Computed values

Within rev-vdW-DF2//r2SCAN+rVV10, the reaction [C2H6N]* + HfCp2Cl2 → Cl* + [C2H6N]Hf(C5H5)2Cl (HfCp2Cl2 = dichlorobis(cyclopentadienyl)hafnium) at a full inhibitor layer of bis(dimethylamino)dimethylsilane (bound by SiMe2(NMe2)2 → SiC4H12N* + C2H6N*; 1.3 per nm²) on clean tungsten (110) surface (1.48 nm² supercell) (remark: not checked against measurements; from a constrained structure, not a true saddle) is found to have a transition-state energy (relative to the separated reactants) of 1.47 eV and an activation barrier (from the adsorbed state) of 1.80 eV.
Within rev-vdW-DF2//r2SCAN+rVV10, the reaction Mo(CO)6 → MoC6O6(NH2)* (in which the surface's Si-N bond parts, with what it took from the surface in brackets) at a full inhibitor layer of butanal (bound by butanal → C4H8O*; 0.9 per nm²) on NH$_{2}$/NH-terminated amorphous Si$_{3}$N$_{4}$ (4.3 NH$_{2}$/nm², 4.3 NH/nm²) (1.16 nm² supercell) (remark: not checked against measurements; from a constrained structure, not a true saddle; its edge-sharing tetrahedra may be unusually reactive; one patch of a glass that a learned potential made; the slab has a lower form) is found to have a transition-state energy (relative to the separated reactants) of 0.89 eV, an activation barrier (from the adsorbed state) of 1.35 eV and a shift of the transition-state energy by the inhibitor (inhibited less uninhibited surface, each at its best site) of -0.14 eV.